SnTi2Hf2S10 [No. 12] was studied in r2SCAN+D3(BJ), where its distance from tin to the closest atom in its first coordination shell equals 2.525 Å and its d_max from Sn to its first coordination shell equals 2.590 Å.

Sn2Pt3NiLa4 [No. 8] was studied in DFT-r2SCAN, where its distance from tin to the closest atom in its first coordination shell equals 2.682 Å and its d_max from Sn to its first coordination shell equals 2.930 Å.

Within DFT-r2SCAN, Sn5Au6 [No. 15] is found to have a distance from tin to the closest atom in its first coordination shell of 2.702 Å and a d_max from Sn to its first coordination shell of 3.178 Å.

Within DFT-r2SCAN, Sn3Pd7 [No. 12] is found to have a distance from tin to the closest atom in its first coordination shell of 2.686 Å and a d_max from Sn to its first coordination shell of 3.389 Å.

Sn3HfS4Se2Te2 [No. 8] was studied in r2SCAN+D3(BJ), where its distance from tin to the closest atom in its first coordination shell equals 2.610 Å and its d_max from Sn to its first coordination shell equals 2.887 Å.

Sn4Ir3 [No. 12] was studied in DFT-PBEsol, where its distance from tin to the closest atom in its first coordination shell equals 2.630 Å and its d_max from Sn to its first coordination shell equals 3.048 Å.

Cd5SnSe3TeS2 [No. 8] was studied in DFT-r2SCAN, where its distance from tin to the closest atom in its first coordination shell equals 2.829 Å and its d_max from Sn to its first coordination shell equals 2.966 Å.

Cd2Sn2PSb3 [C2] was studied in DFT-r2SCAN, where its distance from tin to the closest atom in its first coordination shell equals 2.564 Å and its d_max from Sn to its first coordination shell equals 2.842 Å.